AsTe3Y4 in Cmmm, orthorhombic | DFT-PBEsol | shear elastic modulus: 36 GPa | Young modulus: 92 GPa